gaseous GeCl(OH)3, name: chlorotrihydroxygermane by binary-encounter-Bethe (BEB) theory on Hartree-Fock orbitals with an ωB97M-V threshold (remark: this method missed its lab check) → σ$_{max}$ (total electron-impact ionization) 10.5 Å²
amorphous Ta2O5 with 4.7 OH per nm², etch step *Ta + *OH + HF(g) → *Ta-F + H2O(g) (HF turning OH into H2O), at a site with one Ta that starts bonded to O at 1.90, O at 1.90, O at 1.90, O at 2.04, O at 2.09 and O at 2.10 Å, 1.27 nm² cell by r2SCAN+rVV10 (remark: not checked against measurements; a higher saddle may lie on the way; one patch of a glass that a learned potential made; other bonds change too; the saddle covers only a later part of the step; the surface is metastable, as it has a lower form) → intrinsic activation barrier (referenced to the adsorbed reactants) 0.49 eV
hexagonal lanthanum oxide (P$\bar{3}$m1, #164), Y–Al complex ($\mathrm{Y_{La}}$–$\mathrm{Al_{La}}$), charge -1, spin 1/2, about Cs symmetry, nucleus: La with 7 O at 2.34 to 2.74 Å, 6.64 Å from the atom with the most spin, mean of 2 alike by r2SCAN on HSE06 geometries (remark: the isotropic part lacks core polarization) → ¹³⁹La Fermi contact hyperfine coupling 13.8 MHz, anisotropic ¹³⁹La hyperfine coupling constant b (A∥ = a + 2b) -0.26 MHz
S/Ge(100), coverage 12.5 S nm⁻², adsorbed on the clean p(2×2) buckled-dimer reconstruction, reaction S(g) → S(surface), 1.28 nm² cell by r2SCAN+rVV10 (remark: this method missed its lab check on metals; a rebuilt layer, which a real surface needn't reach) → avg. reaction energy, zero to current coverage -3.97 eV
F-doped amorphous Ga-Zn-O (one F_O, Ga:Zn = 5:1), at an O site originally bonded to Ga at 1.90 Å, Ga at 1.92 Å, Zn at 2.01 Å, Zn at 2.12 Å, Fermi level at the conduction band minimum, against ½F2 and ½O2 by DFT (r2SCAN) (remark: a learned potential made the glass; not checked against measurements; one site in one model; includes a lasting rearrangement of the glass) → formation energy at charge +1 -0.62 eV
α-quartz germanium dioxide (P3$_{1}$21, #152), substitutional Y impurity at the Ge site ($\mathrm{Y_{Ge}}$), charge +2, spin 3/2, about C1 symmetry, nucleus: O with 1 Ge at 1.71 Å and 1 Y at 1.98 Å, 2.96 Å from the atom with the most spin by hybrid DFT (HSE06) (remark: a lower, rearranged state exists; a state with opposed spins is lower; the ground state is unsure) → spin-up minus spin-down p occupation in the atom's PAW sphere 0.042 electrons
HBr* → Br* + H*, Al$_{3}$Sc(111), Al/Sc-terminated, 8.6 Br·nm⁻² pre-adsorbed, 1.16 nm² cell by rev-vdW-DF2 (remark: not checked against measurements) → reaction energy E$_{rxn}$, non-interacting separate adsorbates -0.56 eV
reaction of the SiCN model cluster Si(CH$_{3}$)$_{2}$(NH$_{2}$)-NHSiH$_{3}$ with two molecules of HF in water that breaks the Si–N bond, 3 further explicit waters, etchant at 1 mol/L, its parts already together, associative path by PBE0-D3(BJ)/SMD//B3LYP-D4 (remark: this method missed its lab check) → Gibbs free energy of the product complex relative to the separated reactants at 25 °C -68.4 kJ/mol
gaseous Ir(MeCp), name: (methylcyclopentadienyl)iridium by G0W0@ωB97X-D3(BJ)//ωB97X-D3(BJ) (remark: not checked against measurements) → binding energy of occupied level 7, counted from the highest, with levels of like energy grouped 9.6 eV, binding energy of occupied level 8, counted from the highest, with levels of like energy grouped 10.2 eV, binding energy of occupied level 9, counted from the highest, with levels of like energy grouped 10.5 eV, binding energy of occupied level 10, counted from the highest, with levels of like energy grouped 12.6 eV, binding energy of occupied level 11, counted from the highest, with levels of like energy grouped 12.9 eV, binding energy of occupied level 12, counted from the highest, with levels of like energy grouped 13.1 eV
a-InZnO (In:Zn = 1:1), In atom (bonded to 6 O; 3.49 Å from the defect) at an O vacancy holding one H (charge +1; as H on metal; the missing O was bonded to 1 In and 3 Zn; nearest metals In at 1.8 Å, Zn at 2.1 Å, Zn at 2.3 Å, Zn at 3.1 Å and Zn at 3.3 Å) by DFT (r2SCAN) (remark: not checked against measurements; a learned potential made the glass; includes a lasting rearrangement of the glass; without the cell's charged background, about 0.2 eV higher per unit of positive charge; with the core hole its sign may differ) → initial-state chemical shift of the In 1s binding energy from its mean in the defect-free film -0.33 eV, initial-state ΔBE(In 1s) vs. the same atom without the defect 0.04 eV
bare m-HfO$_{2}$($\bar{1}$11) surface, F atom (bonded to Hf of the surface) of reacted CF2 (split into CF (on Hf and O) and F (on Hf)), coverage 0.76 per nm² by r2SCAN on r2SCAN+rVV10 geometries (remark: other products may be lower) → net Bader charge of the fluorine atom in the ground state -0.73 e, net Bader charge of the core-ionized fluorine atom, core-hole charge included 0.02 e, Bader electrons gained by the adsorbate upon core-hole creation (overestimates the charge transfer) 0.24
zirconium carbide (Fm$\bar{3}$m, #225), Si impurity, rich limits set by the pure elements or spontaneous vacancies, ignoring other compounds by RPBE on r2SCAN geometries (remark: the same calculation in r2SCAN missed its lab check; this route is in doubt) → Zr-rich equilibrium activation enthalpy of diffusion via V_Zr, with its most stable site as the zero of energy 11.07 eV, equilibrium E$_{a}$ for Zr-vacancy-assisted diffusion from the ground-state site, C-rich 8.44 eV